Calculated properties

When a free-standing 2D crystal of Bi4SSe3Te2 is calculated with PBEsol, the electron affinity χ is 4.99 eV. When Ga4P3As [Cm] (+3% uniaxial strain along [010]) is calculated with PET-OMAD-S (machine-learned potential), the strain energy Es is 6.255 meV/atom and the uniaxial stress σ (positive in tension) is 3.160 GPa. When AlGe2TaO6 [Fm-3m] (at 7.5 GPa) is calculated with PBEsol, the cell volume per atom is 10.8 A^3/atom. When AuPd [P4/mmm] (on the lattice of AuCu) is calculated with MACE-MPA-0 (machine-learned potential), the Voigt–Reuss–Hill shear modulus is 52.05 GPa, the Young's modulus (Voigt–Reuss–Hill average) is 146.1 GPa, the elastic constant C11 is 285.8 GPa, the elastic constant C12 is 218.9 GPa, the elastic constant C13 is 271.9 GPa and the elastic constant C33 is 313.9 GPa.